LDA predicts that one monolayer of SnSiS2 in the SnS structure type, oriented with Si,S above and Sn,S below (PE phase, fully optimized cell) (remark: not checked against measurements; the gap closes away from the polar form, so it's sensitive to the k-mesh) has an energy relative to the polar form of 140.76 meV per 4-atom cell.